Relaxed structures from a DFT study of these cases:
- the reaction MoCl5 → MoCl4* + Cl* at a full inhibitor layer of imidazole (bound by imidazole → C3H3N2* + ½ H2; 3.9 per nm²) on bare TiN(100)
- MoCl5 adsorbed on a full inhibitor layer of imidazole (bound by imidazole → C3H3N2* + ½ H2; 3.9 per nm²), less one molecule per cell, on bare TiN(100)

They can include metastable forms and reference structures, such as a clean host or a free molecule. Learned potentials proposed many of the starting structures, and made any amorphous part.

A slab (C21Cl5H21MoN94Ti80, net moment 1.6 μB), relaxed in r2SCAN+rVV10 with the first 80 atoms held:
222
Lattice="13.3585 0 0 0 13.3585 0 0 0 27.5" pbc="T T F"
N 0 0 6
N 6.679 0 6
Ti 4.676 0.668 6
Ti 11.355 0.668 6
N 2.672 1.336 6
N 9.351 1.336 6
Ti 0.668 2.004 6
Ti 7.347 2.004 6
N 5.343 2.672 6
N 12.023 2.672 6
Ti 3.34 3.34 6
Ti 10.019 3.34 6
N 1.336 4.008 6
N 8.015 4.008 6
Ti 6.011 4.676 6
Ti 12.691 4.676 6
N 4.008 5.343 6
N 10.687 5.343 6
Ti 2.004 6.011 6
Ti 8.683 6.011 6
N 0 6.679 6
N 6.679 6.679 6
Ti 4.676 7.347 6
Ti 11.355 7.347 6
N 2.672 8.015 6
N 9.351 8.015 6
Ti 0.668 8.683 6
Ti 7.347 8.683 6
N 5.343 9.351 6
N 12.023 9.351 6
Ti 3.34 10.019 6
Ti 10.019 10.019 6
N 1.336 10.687 6
N 8.015 10.687 6
Ti 6.011 11.355 6
Ti 12.691 11.355 6
N 4.008 12.023 6
N 10.687 12.023 6
Ti 2.004 12.691 6
Ti 8.683 12.691 6
Ti 0 0 8.112
Ti 6.679 0 8.112
N 4.676 0.668 8.112
N 11.355 0.668 8.112
Ti 2.672 1.336 8.112
Ti 9.351 1.336 8.112
N 0.668 2.004 8.112
N 7.347 2.004 8.112
Ti 5.343 2.672 8.112
Ti 12.023 2.672 8.112
N 3.34 3.34 8.112
N 10.019 3.34 8.112
Ti 1.336 4.008 8.112
Ti 8.015 4.008 8.112
N 6.011 4.676 8.112
N 12.691 4.676 8.112
Ti 4.008 5.343 8.112
Ti 10.687 5.343 8.112
N 2.004 6.011 8.112
N 8.683 6.011 8.112
Ti 0 6.679 8.112
Ti 6.679 6.679 8.112
N 4.676 7.347 8.112
N 11.355 7.347 8.112
Ti 2.672 8.015 8.112
Ti 9.351 8.015 8.112
N 0.668 8.683 8.112
N 7.347 8.683 8.112
Ti 5.343 9.351 8.112
Ti 12.023 9.351 8.112
N 3.34 10.019 8.112
N 10.019 10.019 8.112
Ti 1.336 10.687 8.112
Ti 8.015 10.687 8.112
N 6.011 11.355 8.112
N 12.691 11.355 8.112
Ti 4.008 12.023 8.112
Ti 10.687 12.023 8.112
N 2.004 12.691 8.112
N 8.683 12.691 8.112
Ti 4.676 0.658 10.245
Ti 11.37 0.652 10.234
N 2.676 1.338 10.236
N 9.35 1.343 10.218
Ti 0.665 1.996 10.19
Ti 7.309 1.996 10.24
N 12.024 2.667 10.242
Ti 10.038 3.363 10.215
N 8.008 4.004 10.243
Ti 5.985 4.693 10.233
Ti 12.684 4.674 10.232
Ti 2.028 6.014 10.239
Ti 8.681 6.016 10.226
N 0.001 6.677 10.249
Ti 4.673 7.326 10.232
Ti 11.329 7.32 10.247
Ti 0.675 8.686 10.199
Ti 7.353 8.669 10.219
Ti 3.334 10.031 10.236
Ti 10.018 10.021 10.241
N 8.012 10.681 10.244
Ti 6.007 11.385 10.234
Ti 12.693 11.367 10.241
Ti 2.008 12.679 10.244
Ti 8.682 12.683 10.176
N 6.677 0.005 10.268
N 5.341 2.673 10.262
Ti 3.371 3.353 10.251
N 1.343 4.009 10.273
N 4.004 5.345 10.277
N 10.686 5.341 10.251
N 6.677 6.68 10.267
N 2.676 8.021 10.276
N 9.348 8.016 10.26
N 12.015 9.346 10.258
N 5.345 9.353 10.254
N 1.332 10.686 10.251
N 4.008 12.025 10.258
N 10.692 12.018 10.267
N 0.006 13.352 10.271
N 8.685 12.67 12.143
Ti 2.664 1.319 12.242
Ti 9.356 1.332 12.206
N 0.654 2.017 12.166
Ti 8.017 4.001 12.23
N 0.628 8.686 12.196
N 11.342 0.663 12.33
N 7.365 2.008 12.346
Ti 12.037 2.659 12.29
N 10.016 3.317 12.323
Ti 1.353 3.978 12.326
N 6.021 4.695 12.333
N 12.707 4.675 12.333
N 1.979 6.017 12.318
N 8.678 5.984 12.281
Ti 13.351 6.683 12.255
N 4.679 7.376 12.336
Ti 9.329 8.007 12.32
N 7.344 8.729 12.283
Ti 12.005 9.343 12.273
Ti 5.367 9.357 12.251
N 3.355 10.021 12.315
Ti 1.314 10.682 12.308
Ti 8.038 10.705 12.291
N 6.03 11.352 12.301
Ti 6.704 0.019 12.379
N 4.681 0.663 12.371
Ti 5.341 2.667 12.426
N 3.335 3.329 12.36
N 11.349 7.338 12.38
Ti 2.665 8.045 12.405
N 10.023 10.005 12.366
N 12.678 11.366 12.385
Ti 10.689 12.049 12.37
N 2.005 12.682 12.36
Ti 13.355 13.354 12.406
Ti 10.706 5.311 12.456
Ti 3.987 5.371 12.497
Ti 6.684 6.656 12.451
Ti 4.023 12.015 12.466
C 8.955 0.126 14.534
N 0.226 0.742 14.529
H 9.285 1.169 14.514
N 5.497 2.754 14.544
N 10.685 5.107 14.498
H 9.272 6.829 14.492
N 7.122 6.99 14.452
N 1.997 8.527 14.48
N 4.21 11.834 14.502
H 2.336 1.001 14.558
C 1.355 1.484 14.575
N 9.831 12.462 14.619
N 7.652 13.153 14.569
H 9.641 3.25 14.706
C 8.404 7.433 14.725
H 4.315 9.69 14.714
C 1.534 9.824 14.662
H 2.209 10.67 14.718
C 12.595 1.676 14.781
N 1.183 2.802 14.752
H 7.626 3.009 14.792
Cl 3.796 5.597 14.757
H 0.977 6.684 14.817
C 0.918 7.77 14.781
C 9.011 11.373 14.816
C 7.687 11.791 14.782
C 13.186 2.925 14.92
H 11.58 1.366 14.972
H 9.393 10.389 15.05
H 6.786 11.23 14.982
N 13.168 8.456 15.102
C 0.203 9.755 15.053
H 4.331 0.493 15.236
H 3.464 2.742 15.224
C 6.651 3.075 15.24
H 12.736 3.869 15.191
C 10.123 4.073 15.208
C 6.329 7.789 15.223
C 4.464 10.66 15.172
H 11.728 6.846 15.254
H 5.26 7.652 15.262
H 12.902 10.566 15.333
C 4.515 2.845 15.436
C 11.252 5.903 15.477
C 4.392 12.803 15.465
N 8.446 8.419 15.619
C 7.149 8.655 15.935
N 4.77 10.82 16.441
C 6.335 3.386 16.523
N 10.28 4.153 16.508
C 4.721 12.175 16.64
N 4.968 3.214 16.651
C 10.993 5.311 16.691
H 6.845 9.397 16.658
H 6.958 3.697 17.343
H 4.912 12.618 17.604
Cl 2.561 1.733 17.709
H 11.275 5.653 17.674
Cl 1.861 4.951 17.816
Mo 3.714 3.739 18.184
Cl 5.03 5.65 18.417
Cl 4.16 3.029 20.25

A slab (C21H21N94Ti80), relaxed in r2SCAN+rVV10 with the first 80 atoms held:
216
Lattice="13.3585 0 0 0 13.3585 0 0 0 25" pbc="T T F"
N 0 0 6
N 6.679 0 6
Ti 4.676 0.668 6
Ti 11.355 0.668 6
N 2.672 1.336 6
N 9.351 1.336 6
Ti 0.668 2.004 6
Ti 7.347 2.004 6
N 5.343 2.672 6
N 12.023 2.672 6
Ti 3.34 3.34 6
Ti 10.019 3.34 6
N 1.336 4.008 6
N 8.015 4.008 6
Ti 6.011 4.676 6
Ti 12.691 4.676 6
N 4.008 5.343 6
N 10.687 5.343 6
Ti 2.004 6.011 6
Ti 8.683 6.011 6
N 0 6.679 6
N 6.679 6.679 6
Ti 4.676 7.347 6
Ti 11.355 7.347 6
N 2.672 8.015 6
N 9.351 8.015 6
Ti 0.668 8.683 6
Ti 7.347 8.683 6
N 5.343 9.351 6
N 12.023 9.351 6
Ti 3.34 10.019 6
Ti 10.019 10.019 6
N 1.336 10.687 6
N 8.015 10.687 6
Ti 6.011 11.355 6
Ti 12.691 11.355 6
N 4.008 12.023 6
N 10.687 12.023 6
Ti 2.004 12.691 6
Ti 8.683 12.691 6
Ti 0 0 8.112
Ti 6.679 0 8.112
N 4.676 0.668 8.112
N 11.355 0.668 8.112
Ti 2.672 1.336 8.112
Ti 9.351 1.336 8.112
N 0.668 2.004 8.112
N 7.347 2.004 8.112
Ti 5.343 2.672 8.112
Ti 12.023 2.672 8.112
N 3.34 3.34 8.112
N 10.019 3.34 8.112
Ti 1.336 4.008 8.112
Ti 8.015 4.008 8.112
N 6.011 4.676 8.112
N 12.691 4.676 8.112
Ti 4.008 5.343 8.112
Ti 10.687 5.343 8.112
N 2.004 6.011 8.112
N 8.683 6.011 8.112
Ti 0 6.679 8.112
Ti 6.679 6.679 8.112
N 4.676 7.347 8.112
N 11.355 7.347 8.112
Ti 2.672 8.015 8.112
Ti 9.351 8.015 8.112
N 0.668 8.683 8.112
N 7.347 8.683 8.112
Ti 5.343 9.351 8.112
Ti 12.023 9.351 8.112
N 3.34 10.019 8.112
N 10.019 10.019 8.112
Ti 1.336 10.687 8.112
Ti 8.015 10.687 8.112
N 6.011 11.355 8.112
N 12.691 11.355 8.112
Ti 4.008 12.023 8.112
Ti 10.687 12.023 8.112
N 2.004 12.691 8.112
N 8.683 12.691 8.112
Ti 4.678 0.654 10.233
Ti 11.367 0.652 10.239
N 2.672 1.332 10.225
N 9.349 1.343 10.22
Ti 0.661 2.003 10.185
Ti 7.313 1.998 10.238
N 12.019 2.669 10.239
Ti 3.359 3.338 10.231
Ti 10.033 3.363 10.218
N 8.011 4.003 10.247
Ti 6.003 4.691 10.219
Ti 12.683 4.676 10.231
Ti 8.678 6.015 10.227
N 0.001 6.678 10.242
Ti 4.675 7.338 10.245
Ti 0.674 8.688 10.198
Ti 7.349 8.674 10.215
Ti 10.028 10.025 10.246
N 8.015 10.683 10.247
Ti 6.004 11.375 10.242
Ti 2.011 12.676 10.24
Ti 8.685 12.684 10.178
N 6.679 0.002 10.268
N 5.341 2.671 10.26
N 1.339 4.011 10.27
N 4.005 5.342 10.266
N 10.684 5.343 10.252
Ti 2.012 6.015 10.264
N 6.677 6.683 10.26
Ti 11.34 7.323 10.251
N 2.677 8.018 10.282
N 9.351 8.018 10.259
N 12.018 9.346 10.27
N 5.343 9.353 10.257
Ti 3.337 10.028 10.254
N 1.335 10.687 10.252
Ti 12.694 11.361 10.252
N 4.01 12.023 10.262
N 10.695 12.019 10.27
N 0.006 13.351 10.274
N 8.682 12.672 12.147
Ti 2.663 1.323 12.224
Ti 9.357 1.335 12.213
N 0.647 2.009 12.157
Ti 7.998 3.999 12.249
N 0.645 8.695 12.18
N 4.684 0.677 12.35
N 11.348 0.669 12.338
Ti 12.031 2.665 12.283
N 3.32 3.318 12.307
N 10.012 3.319 12.331
Ti 1.343 3.983 12.348
N 6.031 4.704 12.288
N 12.696 4.679 12.327
Ti 4.011 5.34 12.311
N 8.672 5.996 12.292
Ti 0.002 6.67 12.255
Ti 9.332 8.016 12.299
N 7.349 8.729 12.271
Ti 5.36 9.344 12.266
Ti 12.014 9.328 12.313
Ti 1.324 10.688 12.309
Ti 8.036 10.71 12.291
N 6.031 11.35 12.318
Ti 0.011 0.011 12.384
Ti 6.709 0.026 12.363
N 7.352 2.008 12.353
Ti 5.319 2.654 12.435
Ti 10.686 5.324 12.448
N 2 5.997 12.41
Ti 6.684 6.661 12.435
N 4.668 7.348 12.378
N 11.348 7.336 12.371
Ti 2.659 8.019 12.401
N 3.361 10.024 12.354
N 10.028 10.005 12.37
N 12.681 11.373 12.383
Ti 10.699 12.047 12.378
N 2.008 12.688 12.36
Ti 4.026 12.023 12.473
N 7.021 7.053 14.434
C 9.045 0.148 14.532
H 9.415 1.179 14.507
H 2.431 1.345 14.546
N 5.213 3.072 14.463
N 10.6 5.178 14.497
N 1.872 8.476 14.536
N 4.234 12.047 14.522
N 0.347 0.878 14.605
C 1.402 1.717 14.562
N 1.111 3.031 14.636
H 9.164 6.931 14.557
N 9.885 12.45 14.593
N 7.734 13.223 14.613
H 3.399 4.223 14.654
H 0.576 6.787 14.689
C 0.674 7.874 14.678
C 1.562 9.819 14.709
C 12.642 1.733 14.811
C 13.105 3.039 14.831
H 9.451 3.384 14.754
C 8.27 7.497 14.79
H 2.322 10.575 14.836
C 9.03 11.392 14.816
C 7.724 11.863 14.823
C 4.461 4.158 14.865
N 12.983 8.694 14.873
C 0.197 9.93 14.929
H 4.344 9.939 14.939
H 4.445 0.777 15.034
H 11.657 1.348 15.027
H 12.573 3.954 15.044
H 9.381 10.395 15.04
H 6.807 11.335 15.04
H 7.171 2.481 15.089
C 6.399 3.232 15.142
H 5.102 7.697 15.125
C 6.168 7.866 15.131
C 9.984 4.194 15.229
H 11.648 6.928 15.205
H 12.98 10.818 15.153
C 4.454 10.948 15.313
C 4.451 13.113 15.376
C 11.165 5.997 15.458
N 5.08 4.95 15.729
N 8.256 8.501 15.66
C 6.304 4.382 15.906
C 6.935 8.744 15.882
N 10.114 4.322 16.531
H 7.046 4.806 16.565
H 6.59 9.497 16.576
N 4.766 11.231 16.56
C 4.764 12.601 16.609
C 10.861 5.461 16.686
H 4.996 13.136 17.517
H 11.127 5.834 17.663

A slab (C21Cl5H21MoN94Ti80, net moment 1.7 μB), relaxed in r2SCAN+rVV10 with the first 80 atoms held:
222
Lattice="13.3585 0 0 0 13.3585 0 0 0 27.5" pbc="T T F"
N 0 0 6
N 6.679 0 6
Ti 4.676 0.668 6
Ti 11.355 0.668 6
N 2.672 1.336 6
N 9.351 1.336 6
Ti 0.668 2.004 6
Ti 7.347 2.004 6
N 5.343 2.672 6
N 12.023 2.672 6
Ti 3.34 3.34 6
Ti 10.019 3.34 6
N 1.336 4.008 6
N 8.015 4.008 6
Ti 6.011 4.676 6
Ti 12.691 4.676 6
N 4.008 5.343 6
N 10.687 5.343 6
Ti 2.004 6.011 6
Ti 8.683 6.011 6
N 0 6.679 6
N 6.679 6.679 6
Ti 4.676 7.347 6
Ti 11.355 7.347 6
N 2.672 8.015 6
N 9.351 8.015 6
Ti 0.668 8.683 6
Ti 7.347 8.683 6
N 5.343 9.351 6
N 12.023 9.351 6
Ti 3.34 10.019 6
Ti 10.019 10.019 6
N 1.336 10.687 6
N 8.015 10.687 6
Ti 6.011 11.355 6
Ti 12.691 11.355 6
N 4.008 12.023 6
N 10.687 12.023 6
Ti 2.004 12.691 6
Ti 8.683 12.691 6
Ti 0 0 8.112
Ti 6.679 0 8.112
N 4.676 0.668 8.112
N 11.355 0.668 8.112
Ti 2.672 1.336 8.112
Ti 9.351 1.336 8.112
N 0.668 2.004 8.112
N 7.347 2.004 8.112
Ti 5.343 2.672 8.112
Ti 12.023 2.672 8.112
N 3.34 3.34 8.112
N 10.019 3.34 8.112
Ti 1.336 4.008 8.112
Ti 8.015 4.008 8.112
N 6.011 4.676 8.112
N 12.691 4.676 8.112
Ti 4.008 5.343 8.112
Ti 10.687 5.343 8.112
N 2.004 6.011 8.112
N 8.683 6.011 8.112
Ti 0 6.679 8.112
Ti 6.679 6.679 8.112
N 4.676 7.347 8.112
N 11.355 7.347 8.112
Ti 2.672 8.015 8.112
Ti 9.351 8.015 8.112
N 0.668 8.683 8.112
N 7.347 8.683 8.112
Ti 5.343 9.351 8.112
Ti 12.023 9.351 8.112
N 3.34 10.019 8.112
N 10.019 10.019 8.112
Ti 1.336 10.687 8.112
Ti 8.015 10.687 8.112
N 6.011 11.355 8.112
N 12.691 11.355 8.112
Ti 4.008 12.023 8.112
Ti 10.687 12.023 8.112
N 2.004 12.691 8.112
N 8.683 12.691 8.112
Ti 4.673 0.673 10.215
Ti 11.351 0.656 10.241
N 2.668 1.334 10.226
Ti 0.669 2.021 10.188
Ti 7.334 2.035 10.235
Ti 3.357 3.333 10.215
Ti 6.031 4.665 10.225
Ti 12.679 4.674 10.231
N 4.011 5.344 10.245
Ti 1.994 6.008 10.236
Ti 8.667 5.981 10.238
N 13.355 6.679 10.226
Ti 11.346 7.332 10.247
Ti 4.683 7.354 10.232
Ti 0.673 8.692 10.187
Ti 7.346 8.673 10.218
Ti 3.344 10.017 10.243
Ti 10.04 10.04 10.24
N 1.337 10.692 10.243
Ti 5.981 11.349 10.241
Ti 12.68 11.353 10.238
Ti 2.032 12.676 10.235
Ti 8.701 12.688 10.206
N 6.681 0.002 10.251
N 9.346 1.342 10.255
N 5.343 2.672 10.251
N 12.013 2.67 10.251
Ti 10.007 3.363 10.252
N 1.339 4.013 10.262
N 8.016 4.003 10.276
N 10.681 5.344 10.264
N 6.678 6.677 10.263
N 2.677 8.012 10.268
N 9.35 8.013 10.26
N 5.346 9.348 10.26
N 12.022 9.346 10.268
N 8.014 10.687 10.255
N 4.009 12.022 10.254
N 10.694 12.025 10.262
N 0.008 13.356 10.261
Ti 6.663 -0.001 12.244
Ti 2.66 1.331 12.237
N 0.65 1.998 12.181
Ti 3.998 5.35 12.239
Ti 0.001 6.667 12.233
N 0.678 8.701 12.157
Ti 0.017 0.008 12.291
N 4.674 0.675 12.296
N 11.373 0.675 12.334
Ti 9.354 1.314 12.277
N 7.332 1.981 12.335
Ti 12.057 2.677 12.285
N 3.333 3.346 12.29
N 5.993 4.688 12.305
N 12.698 4.687 12.313
N 8.67 6.013 12.322
N 4.645 7.336 12.328
Ti 9.339 8.026 12.263
N 7.365 8.715 12.275
Ti 5.357 9.341 12.302
Ti 12.039 9.338 12.348
N 3.356 10.012 12.327
Ti 1.345 10.688 12.291
Ti 8.04 10.709 12.269
N 8.648 12.684 12.252
N 10.03 3.327 12.378
Ti 1.369 4.005 12.389
Ti 10.684 5.353 12.447
N 1.999 5.997 12.381
Ti 6.66 6.663 12.432
N 11.36 7.353 12.351
Ti 2.642 7.992 12.375
N 10.035 10.005 12.366
N 6.023 11.355 12.354
N 12.694 11.367 12.36
Ti 10.732 12.029 12.428
N 2.004 12.691 12.366
Ti 5.307 2.661 12.5
Ti 7.996 3.993 12.528
Ti 3.996 12.031 12.475
N 6.613 7.131 14.441
H 10.112 1.116 14.538
N 5.026 2.688 14.479
N 1.284 3.304 14.496
N 4.045 12.129 14.501
N 10.301 12.325 14.465
H 2.703 1.693 14.602
C 1.651 1.997 14.607
N 10.772 5.496 14.553
H 0.182 6.933 14.579
C 0.539 7.967 14.579
N 1.856 8.269 14.578
C 9.652 0.148 14.73
N 13.058 9.012 14.664
H 6.053 11.443 14.744
C 13.305 3.279 14.788
Cl 7.84 3.974 14.76
H 3.872 4.506 14.756
H 8.673 6.718 14.816
H 4.745 8.137 14.836
C 1.86 9.633 14.777
C 0.551 10.088 14.819
N 0.652 1.15 14.876
H 12.751 4.194 14.89
H 11.199 7.596 14.88
C 5.823 8.165 14.917
H 2.775 10.177 14.942
C 12.915 1.964 15.006
C 7.846 7.399 14.957
H 0.175 11.076 15.042
C 9.477 11.381 15.038
H 9.732 10.333 15.075
H 6.161 0.987 15.191
H 10.4 3.49 15.198
C 4.449 3.708 15.213
C 5.159 11.797 15.227
H 2.132 12.841 15.202
C 11.053 6.623 15.315
N 8.517 0.023 15.4
H 11.973 1.577 15.364
C 5.575 1.859 15.437
C 10.628 4.507 15.459
C 3.132 12.531 15.457
C 8.402 12.04 15.613
N 7.906 8.492 15.71
C 6.629 8.966 15.713
H 7.607 11.641 16.223
H 6.331 9.806 16.321
N 4.59 3.578 16.504
N 5.022 11.941 16.525
C 11.071 6.266 16.627
C 5.3 2.407 16.661
N 10.805 4.917 16.712
C 3.74 12.409 16.682
Cl 9.913 2.097 17.43
H 11.235 6.87 17.503
H 5.567 2.031 17.636
H 3.334 12.633 17.656
Cl 13.214 3.97 18.239
Mo 10.996 3.727 18.56
Cl 9.802 5.366 19.523
Cl 11.22 2.477 20.47

A slab (C18Cl5H18MoN92Ti80, net moment 1 μB), relaxed in r2SCAN+rVV10 with the first 80 atoms held:
214
Lattice="13.3585 0 0 0 13.3585 0 0 0 25" pbc="T T F"
N 0 0 6
N 6.679 0 6
Ti 4.676 0.668 6
Ti 11.355 0.668 6
N 2.672 1.336 6
N 9.351 1.336 6
Ti 0.668 2.004 6
Ti 7.347 2.004 6
N 5.343 2.672 6
N 12.023 2.672 6
Ti 3.34 3.34 6
Ti 10.019 3.34 6
N 1.336 4.008 6
N 8.015 4.008 6
Ti 6.011 4.676 6
Ti 12.691 4.676 6
N 4.008 5.343 6
N 10.687 5.343 6
Ti 2.004 6.011 6
Ti 8.683 6.011 6
N 0 6.679 6
N 6.679 6.679 6
Ti 4.676 7.347 6
Ti 11.355 7.347 6
N 2.672 8.015 6
N 9.351 8.015 6
Ti 0.668 8.683 6
Ti 7.347 8.683 6
N 5.343 9.351 6
N 12.023 9.351 6
Ti 3.34 10.019 6
Ti 10.019 10.019 6
N 1.336 10.687 6
N 8.015 10.687 6
Ti 6.011 11.355 6
Ti 12.691 11.355 6
N 4.008 12.023 6
N 10.687 12.023 6
Ti 2.004 12.691 6
Ti 8.683 12.691 6
Ti 0 0 8.112
Ti 6.679 0 8.112
N 4.676 0.668 8.112
N 11.355 0.668 8.112
Ti 2.672 1.336 8.112
Ti 9.351 1.336 8.112
N 0.668 2.004 8.112
N 7.347 2.004 8.112
Ti 5.343 2.672 8.112
Ti 12.023 2.672 8.112
N 3.34 3.34 8.112
N 10.019 3.34 8.112
Ti 1.336 4.008 8.112
Ti 8.015 4.008 8.112
N 6.011 4.676 8.112
N 12.691 4.676 8.112
Ti 4.008 5.343 8.112
Ti 10.687 5.343 8.112
N 2.004 6.011 8.112
N 8.683 6.011 8.112
Ti 0 6.679 8.112
Ti 6.679 6.679 8.112
N 4.676 7.347 8.112
N 11.355 7.347 8.112
Ti 2.672 8.015 8.112
Ti 9.351 8.015 8.112
N 0.668 8.683 8.112
N 7.347 8.683 8.112
Ti 5.343 9.351 8.112
Ti 12.023 9.351 8.112
N 3.34 10.019 8.112
N 10.019 10.019 8.112
Ti 1.336 10.687 8.112
Ti 8.015 10.687 8.112
N 6.011 11.355 8.112
N 12.691 11.355 8.112
Ti 4.008 12.023 8.112
Ti 10.687 12.023 8.112
N 2.004 12.691 8.112
N 8.683 12.691 8.112
Ti 4.66 0.662 10.221
Ti 11.371 0.657 10.229
N 9.349 1.339 10.248
Ti 7.323 2.013 10.232
Ti 3.338 3.317 10.238
Ti 10.035 3.368 10.235
Ti 6.011 4.687 10.214
Ti 12.683 4.655 10.226
Ti 2.012 6.012 10.228
Ti 8.679 5.996 10.227
N 0.001 6.674 10.234
Ti 11.343 7.311 10.205
Ti 4.657 7.364 10.249
N 9.351 8.016 10.214
Ti 0.705 8.677 10.215
Ti 7.34 8.681 10.177
N 12.026 9.348 10.234
N 5.341 9.351 10.245
Ti 3.347 10.023 10.228
Ti 10.011 10.042 10.204
N 1.334 10.694 10.242
Ti 6.006 11.349 10.232
Ti 12.668 11.386 10.221
N 10.687 12.025 10.247
Ti 2.018 12.708 10.234
Ti 8.709 12.667 10.224
N 6.685 13.352 10.249
N 0.009 0.005 10.276
N 2.663 1.339 10.275
N 5.34 2.673 10.258
N 12.022 2.664 10.277
N 1.333 4.003 10.276
N 8.013 4.004 10.257
N 4.01 5.341 10.257
N 10.685 5.342 10.253
N 6.674 6.681 10.276
N 2.677 8.018 10.258
N 8.012 10.687 10.266
N 4.009 12.02 10.259
Ti 0.658 2.003 10.386
N 7.328 8.686 12.136
Ti 9.337 1.328 12.228
Ti 13.354 6.698 12.225
Ti 9.354 8.003 12.212
Ti 12.008 9.351 12.213
Ti 1.345 10.671 12.23
N 11.334 0.646 12.308
N 4.702 0.673 12.294
N 7.356 1.981 12.341
N 3.342 3.351 12.309
N 9.977 3.352 12.333
Ti 7.993 4.024 12.296
N 6.03 4.726 12.261
N 12.676 4.687 12.299
Ti 4.038 5.354 12.268
N 2.01 6.029 12.298
N 8.676 6.019 12.333
N 11.359 7.372 12.294
N 0.646 8.689 12.304
Ti 5.357 9.345 12.295
N 10.022 9.99 12.277
N 6.036 11.347 12.288
N 12.687 11.317 12.31
N 2.022 12.67 12.317
Ti 6.686 13.326 12.253
Ti 2.703 1.34 12.429
N 0.66 2.002 12.438
Ti 5.372 2.648 12.401
Ti 11.981 2.683 12.437
Ti 1.329 4.045 12.427
Ti 6.714 6.707 12.413
N 4.666 7.341 12.376
N 3.345 10.027 12.351
Ti 8.048 10.646 12.389
N 8.675 12.68 12.356
Ti 13.343 13.318 12.432
Ti 10.689 5.383 12.474
Ti 2.649 8.012 12.502
Ti 4.016 12.012 12.471
Ti 10.661 12.004 12.474
N 5.607 3.087 14.438
N 10.814 5.709 14.468
H 9.28 8.012 14.513
N 2.311 8.085 14.505
C 8.252 8.397 14.493
N 7.975 9.719 14.545
N 10.545 11.757 14.468
N 4.369 12.126 14.464
H 5.792 0.403 14.604
Mo 0.603 2.012 14.643
N 7.179 7.584 14.572
H 3.722 4.062 14.722
H 0.794 9.63 14.701
Cl 2.905 1.387 14.81
Cl 11.611 2.568 14.8
C 4.797 4.11 14.834
Cl 1.221 4.375 14.8
H 12.397 7.163 14.814
C 6.132 8.452 14.795
C 6.622 9.751 14.779
H 11.865 10.078 14.835
Cl 0.047 13.023 14.803
H 7.694 2.796 14.876
C 6.858 3.483 14.882
H 5.147 8.092 15.05
H 6.132 10.685 14.988
H 9.229 4.422 15.088
C 5.356 12.886 15.072
H 9.093 13.235 15.053
C 11.577 6.585 15.221
C 1.409 8.887 15.19
C 11.1 10.743 15.22
H 3.634 6.566 15.301
H 3.119 10.594 15.313
C 9.935 5.182 15.377
C 9.704 12.394 15.352
C 6.716 4.706 15.524
N 5.417 5.101 15.464
C 2.867 7.305 15.496
C 3.894 11.33 15.475
H 7.458 5.298 16.037
C 5.406 12.515 16.397
C 11.111 6.538 16.51
C 1.482 8.559 16.519
C 10.582 10.827 16.486
N 10.06 5.654 16.592
N 4.482 11.537 16.636
N 9.705 11.881 16.556
N 2.398 7.555 16.696
Cl 0.602 2.022 16.966
H 6.043 12.899 17.179
H 0.942 8.988 17.348
H 10.79 10.206 17.344
H 11.471 7.072 17.375
